Simulation summary

Formula, Symmetry, System, Functional, Remark, Result
Ag8PdZnAl2, "Cm, no. 8", close pair, PBEsol, doubtful, binding energy Eb of the defect pair (negative for attraction) -0.022 eV
eta2-AlCu, C2/m, "Ga substituting for Al (next to 5 Al and 6 Cu), 1 in 15", r²SCAN, -, lattice parameter a 11.98 angstrom; cell parameter along the b axis 4.068 angstrom; unit-cell parameter c 6.852 angstrom; mean distance between the dopant and its 11 nearest neighbours 2.724 angstrom; atomic volume change ΔΩ/Ω0 0.071 %
La2Pt3AgGe4, "P-4m2, no. 115", "v_Pt (q = 0) (4-fold site), 30-atom cell, from the pure elements", r²SCAN+SOC, doubtful: it includes the strain energy of another functional's geometry, ΔEf 1.75 eV
Al3Sc6InGa2N12, "P-1, no. 2", -, PET-OMat-S (machine-learned potential), -, E_f -1.20 eV atom⁻¹